Calculated properties

When ordered PtS1.5Se0.5 (space group C2/m, No. 12) is calculated with OFR2 (remark: doubtful), the hole effective mass (harmonic mean over directions) is 0.965 m0. We ran PBEsol+D3 on In3P2As (space group C2, No. 5) (remark: doubtful: the gap is so narrow that the bands may be inverted) and found that its hole effective mass (harmonic mean over directions) is 0.048 m0. We ran DFT (PBEsol) on ordered CdTe0.75Se0.25 (space group P-43m, No. 215) and found that its hole effective mass (harmonic mean over directions) is 0.130 m0, its ω_max(Γ) of the simulation cell is 166.8 cm-1 and its energy of mixing ΔE_mix (reference states: CdSe and CdTe, both in space group F-43m) is 9.902 meV/atom. We ran r²SCAN+D3(BJ) on ordered GaSe0.125S0.875 (space group Cm, No. 8) and found that its hole effective mass (harmonic mean over directions) is 0.455 m0 and its energy of mixing ΔE_mix (reference states: GaSe and GaS, both in space group P-6m2) is 3.638 meV/atom. We ran rVV10 on an ultrathin sheet of Al2Se5 (space group C2/m, No. 12) (1 layer thick) and found that its hole effective mass (harmonic mean over directions) is 1.893 m0. We ran r²SCAN+rVV10 on ordered Mo0.75W0.25O3 (space group Cm, No. 8) (remark: doubtful) and found that its hole effective mass (harmonic mean over directions) is 1.701 m0. When ordered Cd0.6Zn0.4Se0.6Te0.2S0.2 (space group Cm, No. 8) is calculated with r2SCAN meta-GGA, the hole effective mass (harmonic mean over directions) is 0.524 m0 and the energy of mixing ΔE_mix (reference states: Cd3Zn2Se3Te2 and Cd3Zn2Se3S2, both in space group Cm) is 12.62 meV/atom. When Mg3HfZr2N6 (space group C2/m) is calculated with DFT (PBEsol), the hole effective mass (harmonic mean over directions) is 0.477 m0, the VRH shear modulus G is 134.8 GPa, the modulus of elasticity (Hill average) is 327.4 GPa, the ω_max(Γ) of the simulation cell is 634.4 cm-1, the energy of mixing ΔE_mix (reference states: MgHfN2 and MgZrN2, both in space group R-3m) is 0.964 meV/atom and the Poisson's ratio (Hill) is 0.215. When La3YO6 (space group Cm) is calculated with DFT (PBEsol) (remark: doubtful), the hole effective mass (harmonic mean over directions) is 2.229 m0. When Cu2ZnSiS2Se2 (space group P1, No. 1) is calculated with r2SCAN meta-GGA, the hole effective mass (harmonic mean over directions) is 0.477 m0. When Cd3Zn2Te5 (space group Cm) is calculated with DFT (PBEsol), the hole effective mass (harmonic mean over directions) is 0.165 m0, the VRH shear modulus G is 17.34 GPa, the modulus of elasticity (Hill average) is 46.03 GPa, the Poisson's ratio (Hill) is 0.327 and the isotropic aggregate VP is 3.403 km s⁻¹. When an ultrathin sheet of ordered GaSe0.75S0.25 (space group C2/m, No. 12) (3-layer stack) is calculated with r²SCAN-L, the hole effective mass (harmonic mean over directions) is 5.530 m0. We ran BLYP on Ba2SeH2 (space group P-3m1, No. 164) and found that its hole effective mass (harmonic mean over directions) is 0.695 m0, its VRH shear modulus G is 18.60 GPa, its modulus of elasticity (Hill average) is 46.08 GPa, its single-crystal elastic constant C11 is 50.76 GPa and its single-crystal elastic constant C12 is 14.93 GPa. We ran r2SCAN meta-GGA on Y2SSe2 (space group Immm, No. 71) and found that its hole effective mass (harmonic mean over directions) is 0.444 m0. We ran HSE06 hybrid DFT on BaZrO3 (space group R-3) and found that its hole effective mass (harmonic mean over directions) is 2.846 m0. When ordered Ba0.2Ca0.8Te0.4Se0.6 (space group Cm, No. 8) is calculated with DFT (PBEsol), the hole effective mass (harmonic mean over directions) is 0.388 m0, the ω_max(Γ) of the simulation cell is 218.2 cm-1 and the energy of mixing ΔE_mix (reference states: BaCa4Te5 and BaCa4Se5, both in space group C2/m) is 20.42 meV/atom.